crystal; system; functional; remark; result
amorphous In-Ga oxide (In:Ga = 1:2); "In atom (bonded to 4 O; to 5 O without the defect; 2.41 Å from the defect) at an O vacancy holding two H (charge +2; as one H on metal and a hydroxyl; the missing O was bonded to 2 In and 1 Ga; nearest metals Ga at 1.9 Å, In at 2.3 Å, In at 2.4 Å, In at 3.4 Å and Ga at 3.5 Å)"; HSE06 on r²SCAN geometries; "such values missed their lab check, which had only other elements; a learned potential made the glass; includes a lasting rearrangement of the glass"; indium-115 quadrupolar coupling C_Q 459 MHz
amorphous In2O3 (a-In2O3); In atom (bonded to 6 O at 2.06 to 2.33 Å), quenched, defect-free, sample ID 5; DFT (r2SCAN); "such values missed their lab check, which had only other elements; a learned potential made the glass"; "indium-115 quadrupolar coupling C_Q -184 MHz; EFG tensor asymmetry 0.11"
indium zinc oxide (amorphous, 5 In per 1 Zn); "In atom (neighbours O at 2.10, 2.15, 2.20 and 2.20 Å; H at 1.82 Å; nearest metal Zn at 3.28 Å; 1.82 Å from the defect) at an O vacancy holding two H (charge 0; as two H on metals; the missing O was bonded to 3 In; nearest metals In at 1.8 Å, In at 2.3 Å, In at 2.4 Å, In at 3.1 Å and In at 3.3 Å)"; LAK on r²SCAN geometries; "such values missed their lab check, which had only other elements; a learned potential made the glass"; "indium-115 quadrupolar coupling C_Q 256 MHz; EFG tensor asymmetry 0.57"
amorphous In-Ga-Zn-O (In:Ga:Zn = 4:1:1); "In atom (bonded to 5 O; 3.99 Å from the defect) at an O vacancy (charge 0; the missing O was bonded to 4 In; nearest metals In at 1.9 Å, In at 2.2 Å, In at 2.3 Å, In at 2.7 Å and In at 3.9 Å)"; DFT (r2SCAN); "such values missed their lab check, which had only other elements; a learned potential made the glass"; "indium-115 quadrupolar coupling C_Q 249 MHz; EFG tensor asymmetry 0.06"
amorphous In-Ga oxide (In:Ga = 1:1); In atom (bonded to 5 O at 2.10 to 2.15 Å), defect-free, quenched sample 6; HSE06 on r²SCAN geometries; "such values missed their lab check, which had only other elements; a learned potential made the glass"; indium-115 quadrupolar coupling C_Q 205 MHz
amorphous In-Ga-Zn-O (In:Ga:Zn = 2:3:1); "In atom (bonded to 6 O; 2.98 Å from the defect) at interstitial H (charge +1; as a hydroxyl; nearest metals Zn at 2.3 Å, Zn at 2.4 Å, Ga at 2.4 Å, Ga at 2.5 Å and In at 3.0 Å)"; LAK on r²SCAN geometries; "such values missed their lab check, which had only other elements; a learned potential made the glass"; indium-115 quadrupolar coupling C_Q 218 MHz
indium gallium oxide (amorphous, 3 In per 1 Ga); "In atom (bonded to 6 O; 3.81 Å from the defect) at an O vacancy (charge +2; the missing O was bonded to 3 In and 1 Ga; nearest metals In at 2.0 Å, In at 2.0 Å, Ga at 2.2 Å, In at 2.6 Å and Ga at 3.7 Å)"; LAK on r²SCAN geometries; "such values missed their lab check, which had only other elements; a learned potential made the glass"; indium-115 quadrupolar coupling C_Q 162 MHz
indium zinc oxide (amorphous, 1 In per 2 Zn); In atom (bonded to 6 O at 2.09 to 2.36 Å), quenched, defect-free, sample ID 5; DFT (r2SCAN); "such values missed their lab check, which had only other elements; a learned potential made the glass; the sign means little, as η is near 1"; "indium-115 quadrupolar coupling C_Q 234 MHz; EFG tensor asymmetry 0.94"
indium zinc oxide (amorphous, 1 In per 3 Zn); "In atom (bonded to 5 O; 3.29 Å from the defect) at an O vacancy holding two H (charge +2; as one H on metal and a hydroxyl; the missing O was bonded to 1 In and 3 Zn; nearest metals In at 1.9 Å, Zn at 2.2 Å, Zn at 2.2 Å, Zn at 2.3 Å and In at 3.3 Å)"; LAK on r²SCAN geometries; "such values missed their lab check, which had only other elements; a learned potential made the glass"; indium-115 quadrupolar coupling C_Q 286 MHz
amorphous In-Ga-Zn-O (In:Ga:Zn = 3:2:1); "In atom (bonded to 6 O; 2.12 Å from the defect) at an O vacancy (charge +2; the missing O was bonded to 2 In, 1 Ga and 1 Zn; nearest metals Ga at 2.0 Å, In at 2.1 Å, Zn at 2.2 Å, In at 2.2 Å and In at 3.4 Å)"; DFT (r2SCAN); "such values missed their lab check, which had only other elements; a learned potential made the glass"; "indium-115 quadrupolar coupling C_Q -186 MHz; EFG tensor asymmetry 0.84"
amorphous In-Zn oxide (In:Zn = 1:1); "In atom (bonded to 5 O; 3.93 Å from the defect) at interstitial H (charge -1; as H on metal; nearest metals Zn at 1.6 Å, In at 2.0 Å, In at 2.7 Å, Zn at 2.7 Å and Zn at 2.8 Å)"; DFT (r2SCAN); "such values missed their lab check, which had only other elements; a learned potential made the glass; usually not the lowest form at this charge; includes a lasting rearrangement of the glass; the sign means little, as η is near 1"; "indium-115 quadrupolar coupling C_Q 183 MHz; EFG tensor asymmetry 0.93"
amorphous In-Ga oxide (In:Ga = 2:1); "In atom (bonded to 6 O; 3.78 Å from the defect) at interstitial H (charge -1; as H on metal; nearest metals In at 1.8 Å, In at 1.9 Å, In at 2.9 Å, In at 3.0 Å and Ga at 3.7 Å)"; LAK on r²SCAN geometries; "such values missed their lab check, which had only other elements; a learned potential made the glass; usually not the lowest form at this charge"; indium-115 quadrupolar coupling C_Q -147 MHz
amorphous In-Ga-Zn-O (In:Ga:Zn = 3:1:1); "In atom (bonded to 6 O; 3.58 Å from the defect) at interstitial H (charge +1; as a hydroxyl; nearest metals Zn at 2.3 Å, Zn at 2.5 Å, In at 2.6 Å, In at 2.8 Å and In at 2.8 Å)"; HSE06 on r²SCAN geometries; "such values missed their lab check, which had only other elements; a learned potential made the glass; includes a lasting rearrangement of the glass"; indium-115 quadrupolar coupling C_Q -165 MHz
indium zinc oxide (amorphous, 2 In per 1 Zn); "In atom (bonded to 5 O; to 6 O without the defect; 2.41 Å from the defect) at an O vacancy holding one H (charge +1; as H on metal; the missing O was bonded to 3 In and 1 Zn; nearest metals In at 2.3 Å, In at 2.4 Å, In at 2.4 Å, Zn at 2.7 Å and In at 2.9 Å)"; DFT (r2SCAN); "such values missed their lab check, which had only other elements; a learned potential made the glass; the structure isn't a minimum in HSE06; includes a lasting rearrangement of the glass"; "indium-115 quadrupolar coupling C_Q -175 MHz; EFG tensor asymmetry 0.48"
amorphous In-Ga-Zn-O (In:Ga:Zn = 10:1:1); "In atom (bonded to 6 O; 2.63 Å from the defect) at interstitial H (charge -1; as a hydroxyl; nearest metals Zn at 2.5 Å, In at 2.6 Å, In at 2.8 Å, In at 2.9 Å and In at 3.3 Å)"; LAK on r²SCAN geometries; "such values missed their lab check, which had only other elements; a learned potential made the glass; it may ionize in a larger cell; metals trap two of the electrons, and in HSE06 such forms are almost never as stable as charge +1; the sign means little, as η is near 1"; indium-115 quadrupolar coupling C_Q -325 MHz
amorphous In-Ga-Zn-O (In:Ga:Zn = 2:1:2); "In atom (bonded to 5 O; to 6 O without the defect; 3.53 Å from the defect) at interstitial H (charge +1; as a hydroxyl; nearest metals Zn at 2.5 Å, In at 2.7 Å, Zn at 2.7 Å, In at 2.8 Å and In at 3.5 Å)"; DFT (r2SCAN); "such values missed their lab check, which had only other elements; a learned potential made the glass; includes a lasting rearrangement of the glass; the sign means little, as η is near 1"; "indium-115 quadrupolar coupling C_Q 337 MHz; EFG tensor asymmetry 0.90"
amorphous In-Ga-Zn-O (In:Ga:Zn = 2:1:3); "In atom (bonded to 5 O; 3.80 Å from the defect) at an O vacancy holding one H (charge -1; as H on metal; the missing O was bonded to 1 In and 3 Zn; nearest metals In at 1.6 Å, Zn at 2.0 Å, Zn at 2.0 Å, Zn at 2.2 Å and Zn at 3.1 Å)"; DFT (r2SCAN); "such values missed their lab check, which had only other elements; a learned potential made the glass; it may ionize in a larger cell; metals trap two of the electrons, and in HSE06 such forms are almost never as stable as charge +1"; "indium-115 quadrupolar coupling C_Q -225 MHz; EFG tensor asymmetry 0.69"
amorphous InGaZnO4 (cooled at 3 K/ps); "In atom (bonded to 6 O; 3.49 Å from the defect) at interstitial H (charge -1; as H on metal; nearest metals Ga at 1.8 Å, In at 1.9 Å, Ga at 2.6 Å, In at 2.8 Å and Zn at 3.5 Å)"; DFT (r2SCAN); "such values missed their lab check, which had only other elements; a learned potential made the glass; usually not the lowest form at this charge; includes a lasting rearrangement of the glass; the sign means little, as η is near 1"; "indium-115 quadrupolar coupling C_Q 95 MHz; EFG tensor asymmetry 0.92"
indium gallium oxide (amorphous, 1 In per 5 Ga); "In atom (bonded to 6 O; 3.89 Å from the defect) at an O vacancy (charge 0; the missing O was bonded to 1 In and 2 Ga; nearest metals Ga at 1.5 Å, Ga at 1.7 Å, In at 2.2 Å, Ga at 3.5 Å and Ga at 3.6 Å)"; LAK on r²SCAN geometries; "such values missed their lab check, which had only other elements; a learned potential made the glass"; indium-115 quadrupolar coupling C_Q 251 MHz
amorphous In-Ga-Zn-O (In:Ga:Zn = 1:1:4); "In atom (bonded to 6 O; to 5 O without the defect; 2.84 Å from the defect) at an O vacancy (charge +2; the missing O was bonded to 2 In and 2 Zn; nearest metals Zn at 2.2 Å, Zn at 2.2 Å, Ga at 2.7 Å, In at 2.8 Å and In at 2.9 Å)"; HSE06 on r²SCAN geometries; "such values missed their lab check, which had only other elements; a learned potential made the glass"; indium-115 quadrupolar coupling C_Q 300 MHz
amorphous In-Ga-Zn oxide (In:Ga:Zn = 2:1:1); "In atom (neighbours O at 2.06, 2.08, 2.12, 2.12 and 2.39 Å; nearest metal In at 3.10 Å; 2.15 Å from the defect) at an O vacancy (charge +2; the missing O was bonded to 3 In and 1 Ga; nearest metals In at 2.2 Å, In at 2.3 Å, Ga at 2.4 Å, In at 2.5 Å and In at 3.3 Å)"; DFT (r2SCAN); "such values missed their lab check, which had only other elements; a learned potential made the glass; the sign means little, as η is near 1"; "indium-115 quadrupolar coupling C_Q 206 MHz; EFG tensor asymmetry 0.97"
amorphous In-Zn oxide (In:Zn = 1:5); "In atom (bonded to 5 O; 2.62 Å from the defect) at interstitial H (charge -1; as a hydroxyl; nearest metals Zn at 2.3 Å, Zn at 2.3 Å, Zn at 2.6 Å, In at 2.6 Å and In at 2.6 Å)"; DFT (r2SCAN); "such values missed their lab check, which had only other elements; a learned potential made the glass; metals trap two of the electrons, and in HSE06 such forms are almost never as stable as charge +1"; "indium-115 quadrupolar coupling C_Q 299 MHz; EFG tensor asymmetry 0.77"
amorphous In-Ga-Zn-O (In:Ga:Zn = 5:1:3); "In atom (bonded to 5 O; to 6 O without the defect; 3.86 Å from the defect) at an O vacancy (charge +2; the missing O was bonded to 2 In and 2 Zn; nearest metals In at 2.1 Å, Zn at 2.4 Å, In at 2.6 Å, Zn at 2.8 Å and Zn at 2.8 Å)"; HSE06 on r²SCAN geometries; "such values missed their lab check, which had only other elements; a learned potential made the glass; includes a lasting rearrangement of the glass"; indium-115 quadrupolar coupling C_Q 200 MHz
amorphous In-Ga-Zn oxide (In:Ga:Zn = 4:2:3); "In atom (bonded to 5 O; 3.47 Å from the defect) at an O vacancy (charge +2; the missing O was bonded to 1 In, 1 Ga and 1 Zn; nearest metals In at 2.3 Å, Zn at 2.7 Å, Zn at 2.7 Å, Ga at 3.2 Å and Ga at 3.4 Å)"; DFT (r2SCAN); "such values missed their lab check, which had only other elements; a learned potential made the glass; includes a lasting rearrangement of the glass; the sign means little, as η is near 1"; "indium-115 quadrupolar coupling C_Q 194 MHz; EFG tensor asymmetry 0.92"